Simulation summary

With r²SCAN, we obtain for Ca11Pd4Ag9 (Cmmm) a Drude plasma energy ħΩ_p of 3.93 eV, a Fermi-surface rms average of v_F of 6.06 ×10⁵ m/s, a ρλ of 21.7 ×10⁻¹⁶ Ω m², a smallest intraband plasma frequency of 3.56 eV, a largest principal value of ω_p of 4.51 eV and a resistivity–mean free path product along the best axis of 17.6 ×10⁻¹⁶ Ω m².
Calculations on Zr3Cu4 (I4/mmm) with r²SCAN yield a Drude plasma energy ħΩ_p of 3.91 eV, a Fermi-surface rms average of v_F of 5.09 ×10⁵ m/s, a ρλ of 17.0 ×10⁻¹⁶ Ω m², a smallest intraband plasma frequency of 2.58 eV, a largest principal value of ω_p of 4.43 eV and a resistivity–mean free path product along the best axis of 13.4 ×10⁻¹⁶ Ω m².
Calculations on SrRh6Ge4 (P-6m2) with r²SCAN yield a Drude plasma energy ħΩ_p of 3.09 eV, a Fermi-surface rms average of v_F of 3.92 ×10⁵ m/s, a ρλ of 22.2 ×10⁻¹⁶ Ω m², a smallest intraband plasma frequency of 2.97 eV, a largest principal value of ω_p of 3.32 eV and a resistivity–mean free path product along the best axis of 20.3 ×10⁻¹⁶ Ω m².
With r²SCAN, we obtain for ZrCrMn (Pm) a Drude plasma energy ħΩ_p of 2.19 eV, a Fermi-surface rms average of v_F of 2.13 ×10⁵ m/s, a ρλ of 23.0 ×10⁻¹⁶ Ω m², a smallest intraband plasma frequency of 1.82 eV, a largest principal value of ω_p of 2.77 eV and a resistivity–mean free path product along the best axis of 14.8 ×10⁻¹⁶ Ω m².
With r²SCAN, we obtain for Eu3Sc2O7 (Cmc2_1) a Drude plasma energy ħΩ_p of 0.45 eV, a Fermi-surface rms average of v_F of 0.30 ×10⁵ m/s, a ρλ of 80.1 ×10⁻¹⁶ Ω m², a smallest intraband plasma frequency of 0.06 eV, a largest principal value of ω_p of 0.58 eV and a resistivity–mean free path product along the best axis of 48.9 ×10⁻¹⁶ Ω m².
With r²SCAN, we obtain for Mg4Pd2In3 (C2/m) a Drude plasma energy ħΩ_p of 5.17 eV, a Fermi-surface rms average of v_F of 8.96 ×10⁵ m/s, a ρλ of 17.6 ×10⁻¹⁶ Ω m², a smallest intraband plasma frequency of 4.30 eV, a largest principal value of ω_p of 5.77 eV and a resistivity–mean free path product along the best axis of 14.6 ×10⁻¹⁶ Ω m².
With r2SCAN+rVV10, we obtain for SrZrSb2 (R-3m) a Drude plasma energy ħΩ_p of 2.37 eV, a Fermi-surface rms average of v_F of 5.82 ×10⁵ m/s, a ρλ of 52.2 ×10⁻¹⁶ Ω m², a smallest intraband plasma frequency of 1.96 eV, a largest principal value of ω_p of 2.56 eV and a resistivity–mean free path product along the best axis of 45.3 ×10⁻¹⁶ Ω m².
Calculations on Ag3IrBr8 (R-3m) with r2SCAN+rVV10 yield a Drude plasma energy ħΩ_p of 1.84 eV, a Fermi-surface rms average of v_F of 2.04 ×10⁵ m/s, a ρλ of 30.5 ×10⁻¹⁶ Ω m², a smallest intraband plasma frequency of 1.68 eV, a largest principal value of ω_p of 1.92 eV and a resistivity–mean free path product along the best axis of 28.0 ×10⁻¹⁶ Ω m².
Calculations on Rb6Au2S (Pnnm) with r²SCAN yield a Drude plasma energy ħΩ_p of 0.68 eV, a Fermi-surface rms average of v_F of 2.01 ×10⁵ m/s, a ρλ of 254 ×10⁻¹⁶ Ω m², a smallest intraband plasma frequency of 0.40 eV, a largest principal value of ω_p of 0.83 eV and a resistivity–mean free path product along the best axis of 173 ×10⁻¹⁶ Ω m².
With r²SCAN, we obtain for YZn11 (I4_1/amd) a Drude plasma energy ħΩ_p of 3.94 eV, a Fermi-surface rms average of v_F of 6.45 ×10⁵ m/s, a ρλ of 22.1 ×10⁻¹⁶ Ω m², a smallest intraband plasma frequency of 3.64 eV, a largest principal value of ω_p of 4.49 eV and a resistivity–mean free path product along the best axis of 18.0 ×10⁻¹⁶ Ω m².
Calculations on Y5Zn4Ga (P4/mmm) with r²SCAN yield a Drude plasma energy ħΩ_p of 3.61 eV, a Fermi-surface rms average of v_F of 3.73 ×10⁵ m/s, a ρλ of 16.3 ×10⁻¹⁶ Ω m², a smallest intraband plasma frequency of 3.01 eV, a largest principal value of ω_p of 3.87 eV and a resistivity–mean free path product along the best axis of 14.2 ×10⁻¹⁶ Ω m².
Calculations on UPdSb (P63/mmc) with r²SCAN yield a Drude plasma energy ħΩ_p of 1.71 eV, a Fermi-surface rms average of v_F of 2.64 ×10⁵ m/s, a ρλ of 49.4 ×10⁻¹⁶ Ω m², a smallest intraband plasma frequency of 1.28 eV, a largest principal value of ω_p of 1.88 eV and a resistivity–mean free path product along the best axis of 42.4 ×10⁻¹⁶ Ω m².